With r²SCAN, we obtain for RuAsP (P2/m) an electron density of states mass of 1.4 m_e, an effective density of conduction states at 300 K of 4.2e+19 per cm³, a distance to the next conduction band of 0.36 eV, a hole mass of 0.27 m_e, a hole density of states mass of 0.45 m_e and an effective density of valence states at 300 K of 7.5e+18 per cm³.
With r²SCAN, we obtain for Sc$_6$Ni$_5$Ge (Immm) a resistivity times mean free path along worst axis of 12.3 ×10⁻¹⁶ Ω m².
Calculations on Mg$_2$Au$_4$ZnSn (R-3m) with r²SCAN yield an interband ε2 (3 eV) of 6.5 and an interband ε2 (5 eV) of 3.7.
Calculations on HfNb$_2$Sb (Cmcm) with r²SCAN yield a formation energy of -0.34 eV per atom.